DFT results

According to PBEsol, the (110) face of pyrite IrO2 (t_film = 5.2 Å) (remark: doubtful: the cells may differ in a second way, such as a distortion that only some of them made, so their differences needn't come from the stated change) has a surface energy γ of 2.13 J m⁻².
According to SevenNet-0+D3(BJ) (machine-learned potential), the (110) face of zinc-blende AlAs (F-43m) (t_film = 8.1 Å) has a surface energy γ of 0.84 J m⁻².
According to PBE, the (11-20) face of lanthanum lutetium oxide (LaLuO3) (P3m1) (t_film = 7.5 Å) has a surface energy γ of 0.94 J m⁻².
At the PET-MAD-S 1.6+D3(BJ) (machine-learned potential) level, the (100) face of SnMg2SiN4 (I-4) (t_film = 4.7 Å) shows a surface energy γ of 1.93 J m⁻².